## InCu3O2 (R-3m), (0001) surface, 6.5 Å film
PBE results
calculated direct gap E_g,dir: 0.946 eV

## PtCoGeSi (Pmc2_1, #26), (010) face, 18.1 Å film
r²SCAN results
E_surf: 1.90 J/m2

## NiCu (P4/nmm), (001) surface, 21.1 Å film
PBE results
workfunction: 4.64 eV

## zinc-blende ScN (F-43m), Cd substituting for Sc, 1 in 16
PET-OMat-S+D3(BJ) (machine-learned potential) results
energy of substitution: 5.05 eV